## Al3Ga5P5As3 [Pm], neutral antisite arsenic on the aluminum sublattice (AsAl) (site 2 of 3), calculated in a cell of 32 atoms
DFT-r2SCAN results
calculated max. energy gap near EF: 0.457 eV
calculated HOMO-LUMO gap: 0.000 eV

## MoNb10 [C2/m], (001) slab, slab thickness = 6.2 Å
DFT-HSE06 results
remark: doubtful: it includes the strain energy of another functional's geometry
surface energy per unit area: 2.6 J/m²

## BaSr2Ga2Si2, (010) film, about 12 Å thick (on the ordered crystal's own axes), with Na for the outermost Ba
HISS results
calculated bandgap energy: 0.0 eV

## SnRu3Sc2 [P-3m1], substitutional silver impurity at the ruthenium site (AgRu) (next to 6 Sc and 2 Sn), substituted fraction x = 1/18
DFT-r2SCAN results
remark: doubtful
substitutional energy: 0.4 eV

## Ga2Sr2Ge [C2/m], (010) slab, slab thickness = 6.3 Å
DFT-PBEsol results
calculated bandgap energy: 0.0 eV

## Ca4In2Ga2P3N [I4mm]
DFT-PBEsol results
mean atomic volume: 22 Å3/atom

## InGaAl3P5 [Cm], neutral P vacancy (site 4 of 5), 30-atom cell
DFT-HSE06 results
remark: doubtful: a hybrid seldom loses a moment, so this one has probably kept a false state from its start
calculated max. energy gap near EF: 0.779 eV
calculated HOMO-LUMO gap: 0.000 eV
net spin magnetization integrated over the cell: 0.000 μB
max. atomic spin moment ms: 0.056 μB

## Al7Ag [R-3m], neutral aluminum self-interstitial (Al(i)), calculated in a cell of 32 atoms
DFT-PBEsol results
density of electronic states g(E) within roughly 0.4 eV on either side of the Fermi level: 0.337 states/eV per atom

## W3TaS2Se6 [P-6m2], substitutional phosphorus impurity at the selenium site (PSe) (site 1 of 3), substituted fraction x = 1/18
rev-vdW-DF2 results
density of electronic states g(E) within roughly 0.4 eV on either side of the Fermi level: 0.183 states/eV per atom

## Au3Pd4Ta2 [C2/m], (100) slab, slab thickness = 8.4 Å
HSEsol results
calculated bandgap energy: 0.0 eV

## Zr5Ga3 [P63/mcm], V substituting for Zr (8-fold site), 1 in 20
r²SCAN+SOC results
remark: doubtful: it includes the strain energy of another functional's geometry
substitutional energy: 0.6 eV

## SnPtS3Te [P3m1], P substituting for S (site 2 of 3), 1 in 12
revTPSS results
remark: doubtful: it includes the strain energy of another functional's geometry
substitutional energy: 0.5 eV

## AuScBaTe3 [Cmcm], (110) slab, slab thickness = 4.2 Å
DFT-PBEsol results
remark: doubtful: the cells may differ in a second way, such as a distortion that only some of them made, so their differences needn't come from the stated change
ionization energy: 4.5 eV

## Zn4SSe3 [P3m1], (11-20) slab, slab thickness = 9.8 Å
HISS results
EA: 3.3 eV

## K2H2FeOF5 [C2/c]
r²SCAN+rVV10 results
calculated max. energy gap near EF: 2.564 eV
calculated HOMO-LUMO gap: 2.564 eV

## AcFBrI [R3m], nanosheet, 3 ML
rVV10 results
harmonic average of the effective mass of holes over crystal directions: 0.716 m₀

## Ca2MnBiO6 [C2/m]
DFT-HSE06 results
max. atomic spin moment ms: 3.167 μB

## LaPd3In2 [P63/mmc], neutral In vacancy, 36-atom cell
DFT-PBEsol results
density of electronic states g(E) within roughly 0.4 eV on either side of the Fermi level: 0.553 states/eV per atom

## AlAg2PtMo12 [P2/m], neutral molybdenum vacancy (VMo) (next to 2 Ag, 1 Al, 10 Mo and 1 Pt), calculated in a cell of 32 atoms
DFT-PBEsol results
density of electronic states g(E) within roughly 0.4 eV on either side of the Fermi level: 0.807 states/eV per atom

## Cs2HgI4 [P21]
DFT-PBEsol results
calculated max. energy gap near EF: 1.967 eV
calculated HOMO-LUMO gap: 1.967 eV

## Pd6Ge2S [P31m], neutral Ge vacancy, 27-atom cell
DFT-PBEsol results
density of electronic states g(E) within roughly 0.4 eV on either side of the Fermi level: 0.339 states/eV per atom

## AlCdCl4 [P-1], nanosheet, 2 ML
HSE06+D3 results
calculated bandgap energy: 3.9 eV

## CaMgY2, (110) film, about 8 Å thick (on the ordered crystal's own axes)
DFT-PBEsol results
density of electronic states g(E) within roughly 0.2 eV on either side of the Fermi level: 1.534 states/eV per atom

## Zr2Y3N4 [P-3m1]
DFT-HSE06 results
density of electronic states g(E) within roughly 0.4 eV on either side of the Fermi level: 0.312 states/eV per atom

## Ni3Co4 [P6_3/m], neutral cobalt vacancy (VCo) (next to 9 Co and 3 Ni), 28-atom supercell, Ni-rich conditions
DFT-PBEsol results
energy of formation: 2.0 eV

## ScGa3Al2N6 [P-4m2], neutral Al vacancy, 48-atom cell
DFT-r2SCAN results
calculated max. energy gap near EF: 0.936 eV
calculated HOMO-LUMO gap: 0.788 eV

## zinc-blende cadmium selenide
r²SCAN0 results
calculated max. energy gap near EF: 2.421 eV
calculated HOMO-LUMO gap: 2.421 eV
observed: band gap 1.7 eV (sphalerite, 300 K, direct)

## AlFe2 [I4_1/amd], (110) slab, slab thickness = 5.0 Å
r²SCAN+rVV10 results
work function φ: 4.2 eV

## V3SiC [Pnma], (001) slab, slab thickness = 22.2 Å
DFT-HSE06 results
work function φ: 4.2 eV

## Ni5Sc4Sr [P4/mmm]
DFT-PBEsol results
density of electronic states g(E) within roughly 0.2 eV on either side of the Fermi level: 0.630 states/eV per atom

## YLaTe2O2 [Aea2]
DFT-PBEsol results
density of electronic states g(E) within roughly 0.4 eV on either side of the Fermi level: 0.226 states/eV per atom
energy relative to the composition-weighted average of LaTeO and YTeO in their Cmce forms: 10.77 meV atom⁻¹

## AlYN2 [Pna2_1], (010) slab, slab thickness = 10.5 Å
optB88-vdW results
ionization energy: 4.2 eV